Simulation summary

According to r2SCAN+rVV10 with HSE06 band edges, Fm-3m CaO(100) on Fm-3m SnTe(100) has an Ev(CaO) - Ev(SnTe) of -2.13 eV and an Ec(CaO) - Ec(SnTe) of 2.92 eV.
At the r2SCAN+rVV10 level, the hexagonal Co(0001)/trigonal Mg3Sb2(01-11) interface, coincidence cell 2 shows a smallest cross-interface atomic separation of 2.50 Å and an interface dipole barrier of -0.0500 eV.
At the r2SCAN+rVV10 with HSE06 band edges level, Fm-3m Ca(111) on Cmcm AgCuS(100) (remark: this method failed a lab check: a barrier's change between two metals on one substrate) shows a ΦBn of 0.690 eV and a ΦBp of 0.439 eV.
According to r2SCAN+rVV10 with HSE06 band edges, hexagonal NbN(10-10) on cubic GaSb(110) (remark: this method failed a lab check: a barrier's change between two metals on one substrate) has a ΦBn of 0.181 eV and a ΦBp of 0.433 eV.
According to r2SCAN+rVV10, the tetragonal CuAlS2(110)/cubic Si(110) interface, coincidence cell 2 has an ideal work of separation of 2.02 J/m^2, a smallest cross-interface atomic separation of 2.25 Å and an interface dipole barrier of -0.274 eV.
At the r2SCAN+rVV10 level, the body-centered cubic Ta(100)/tetragonal RuIn3(100) interface (remark: this method failed a lab check: work of separation) shows an ideal work of separation of 3.72 J/m^2.
According to r2SCAN+rVV10, F-43m BeTe(100) on I4/mmm Sr3Ti2O7(001) has an ideal work of separation of 1.69 J/m^2, a smallest cross-interface atomic separation of 1.50 Å and an interface dipole barrier of 4.10 eV.
According to r2SCAN+rVV10, the cubic YZn(111)/trigonal SnS2(0001) interface (remark: this method failed a lab check: work of separation) has an ideal work of separation of 4.27 J/m^2.
According to DFT-r2SCAN, rhombohedral Sc4C2S (R-3m) has a computed bandgap energy of 0.00 eV.
According to r2SCAN+rVV10 with HSE06 band edges, orthorhombic TiP2S6(100) with a defect chalcopyrite ZnAl2Se4(100) overlayer has an Ev(ZnAl2Se4) - Ev(TiP2S6) of 0.127 eV and an Ec(ZnAl2Se4) - Ec(TiP2S6) of 1.03 eV.
According to r2SCAN+rVV10, the fcc Cu(111)/trigonal CaZn2P2(0001) interface has a smallest cross-interface atomic separation of 2.35 Å and an interface dipole barrier of 0.725 eV.
At the HSE06+SOC level, the interface of InP with InxAl1−xP (x = 0.3125), (001) orientation, at the in-plane lattice constant of In0.6875Al0.3125P shows an Ec(In0.3125Al0.6875P) - Ec(InP) of 0.184 eV, an Ev(InP) - Ev(In0.3125Al0.6875P) of 0.294 eV, a computed Eg(InP) of 1.41 eV and a computed Eg(In0.3125Al0.6875P) of 1.89 eV.
At the HSE06+SOC level, the interface of GaAs1−xSbx (x = 0.5625) with AlAs1−xSbx (x = 0.25), (001) orientation, at the in-plane lattice constant of InP shows an Ec(AlAs0.75Sb0.25) - Ec(GaAs0.4375Sb0.5625) of 0.142 eV, an Ev(GaAs0.4375Sb0.5625) - Ev(AlAs0.75Sb0.25) of 0.665 eV, a computed Eg(GaAs0.4375Sb0.5625) of 0.693 eV and a computed Eg(AlAs0.75Sb0.25) of 1.50 eV.
According to r2SCAN+rVV10, the hexagonal Co(10-11)/orthorhombic ScAlO3(110) interface (remark: this method failed a lab check: work of separation) has an ideal work of separation of 1.56 J/m^2.
According to DFT-r2SCAN, amorphous SiO2/HfO2 with an oxide layer of 50% Sc and 50% Y (remark: a learned potential made the glass) has a Vth shift of -0.287 V, an added stack thickness Δt of 2.34 Å and an E_form per cation w.r.t. crystalline oxide of 0.103 eV.
At the r2SCAN+rVV10 level, the tetragonal Pt2Si(101)/orthorhombic Al2TiO5(010) interface (remark: this method failed a lab check: work of separation) shows an ideal work of separation of 0.815 J/m^2.
According to r2SCAN with HSE06 band edges, the Ti5Si3/Ga2AsSb(001) interface (remark: this method failed a lab check: a barrier's change between two contacts on one III–V crystal; this method failed a lab check: a barrier's change between two nitrides or other such compounds on Si or Ge) has a ΦBn of 0.278 eV and a ΦBp of 0.134 eV.
According to r2SCAN+rVV10 with HSE06 band edges, monoclinic Ta2Te3(20-1) on tetragonal BiOF(001) (remark: this method failed a lab check: a barrier's change between two metals on one substrate) has a ΦBn of 1.66 eV and a ΦBp of 2.54 eV.
According to HSE06+SOC, CdS0.8125Se0.1875/Cd0.625Mg0.375Se on InP(110) has an Ec(Cd0.625Mg0.375Se) - Ec(CdS0.8125Se0.1875) of 0.388 eV, an Ev(CdS0.8125Se0.1875) - Ev(Cd0.625Mg0.375Se) of -0.252 eV, a computed Eg(CdS0.8125Se0.1875) of 1.91 eV and a computed Eg(Cd0.625Mg0.375Se) of 2.05 eV.
According to r2SCAN+rVV10, the cubic Ca(100)/CrVO4-type InVO4(011) interface (remark: this method failed a lab check: work of separation) has an ideal work of separation of 2.67 J/m^2.
According to r2SCAN+rVV10 with HSE06 band edges, cubic Ca(100) on chalcopyrite MgGeP2(001), coincidence cell 3 (remark: this method failed a lab check: a barrier's change between two metals on one substrate) has a ΦBn of 0.315 eV and a ΦBp of 1.77 eV.
At the HSE06+SOC level, the interface of InxGa1−xP (x = 0.5) with In0.0625Al0.8125Ga0.125As0.4375P0.5625, (001) orientation, at the in-plane lattice constant of GaAs shows an Ec(In0.0625Al0.8125Ga0.125As0.4375P0.5625) - Ec(In0.5Ga0.5P) of -0.181 eV, an Ev(In0.5Ga0.5P) - Ev(In0.0625Al0.8125Ga0.125As0.4375P0.5625) of 0.172 eV, a computed Eg(In0.5Ga0.5P) of 1.94 eV and a computed Eg(In0.0625Al0.8125Ga0.125As0.4375P0.5625) of 1.93 eV.
According to r2SCAN+rVV10, the RuAl(110)/Mo2C(101) interface has an ideal work of separation of 4.23 J/m^2, a Wad (capped at 2γ_metal) of 4.23 J/m^2, a contact angle (CA) of 55.6 deg and an interfacial spacing d of 1.71 Å.
According to HSE06+SOC, the interface of AlAs with Ge, (110) orientation, at the in-plane lattice constant of GaAs has an Ev(AlAs) - Ev(Ge) of -1.26 eV, a computed Eg(AlAs) of 1.97 eV and a computed Eg(Ge) of 0.711 eV. In experiments on the interface of Ge with AlAs, the valence band offset is 0.95 eV (Ge's edge is the higher).